Simulation summary

With PBEsol, we obtain for a (010) slab of FeCo (about 12 Å thick ({110} on the underlying cubic axes)) a work function Φ of 5.02 eV.